Simulation summary

formula, space group, theory, n(0), optical dielectric constant, n at 589 nm, Δn (long-wavelength limit), optical birefringence at 589 nm, absorption threshold for vertical transitions at α = 1 μm⁻¹ [eV]
orthorhombic perovskite LaNO2Ti, #74, r2SCAN shifted to the HSE06 gap, 2.74, 7.52, 3.20, 0.504, 0.866, 2.16